Computed values

SrAl2TeSe3 (Aem2, No. 39) | LC-ωPBE | calculated band gap: 7.76 eV
LaSi3Ge2 (Imm2, No. 44) | DFT-PBEsol | calculated band gap: 0.00 eV
t-HfO2, uniaxially strained by +1.5% along [001] | hybrid DFT (HSE06) | lattice constant a: 3.551 Å | lattice constant c: 5.229 Å | density: 10.60 g/cm³ | mean distance to the nearest neighbour: 2.047 Å | shortest distance from O to its first shell of neighbours: 2.047 Å | longest distance from O to its first shell of neighbours: 2.047 Å [experiment: unstrained HfO2 (phase not stated): density = 10.108 g/cm³ (X-ray diffraction)]
Li2Cu (I4/mmm, No. 139), lattice fixed to that of Ag2Cu | DFT (r2SCAN) | density of states within about 0.2 eV of the Fermi level: 0.382 states/eV per atom | mean Fermi velocity: 6.952 10⁵ m/s | Drude plasma energy (mean over directions): 6.916 eV | Drude plasma energy (in the basal plane): 7.357 eV | Drude plasma energy (along c): 5.936 eV | resistivity times mean free path, ρλ (mean over directions): 9.694 10⁻¹⁶ Ω m²
SrLa2 (I4/mmm, No. 139) | vdW-DF3-opt2 | volume: 40.1 Å³ per atom
WRu2Ga (P4/mmm, No. 123) | PET-OMat-S (machine-learned potential) | bulk modulus: 249 GPa
LaIrAs (I41md, No. 109) | DFT (r2SCAN) | lowest optical phonon at the zone centre (negative if imaginary): 61.10 cm⁻¹
ordered ZnS0.2Te0.8 (R3m, No. 160), [11-20], [0001] shear strain component = +2.25% | hybrid DFT (HSE06) | mean distance to the nearest neighbour: 2.559 Å | shortest distance from Zn to its first shell of neighbours: 2.348 Å | longest distance from Zn to its first shell of neighbours: 2.656 Å